Computed values

| Crystal | Case | Method | Remark | Mean length of the Sb atom's bonds to the host (as an adatom) [Å] | Mean length of the Sb atom's bonds to the host (in the top layer) [Å] |
|---|---|---|---|---|---|
| clean Si(001)-2×1, strained by +3.0% in its plane | reaction Sb (adatom) + Si (top layer) → Sb (top layer) + Si (adatom) (incorporation of an adatom), cell area 2.51 nm² | r2SCAN+rVV10 | a bare dimer is flat rather than buckled in some state; on this stretched face a flat dimer may be lower | 2.59 | 2.65 |